1. reaction Ru(chd)(CO)3* + O* → Ru(cyclo[CH2CHCHCHCHCH])(CO)3* + OH* on Ru(10-11), chd: 1,3-cyclohexadiene: r2SCAN+rVV10//rev-vdW-DF2 (remark: this method puts whole depositions too far uphill) reaction energy (each species adsorbed separately) 0.05 eV
2. surface reaction MoO2(C2H4)Cl_ads → MoO2Cl_ads + C2H4_ads over Mo(110): r2SCAN+rVV10//rev-vdW-DF2 (remark: this method puts whole depositions too far uphill) reaction energy (each species adsorbed separately) -0.22 eV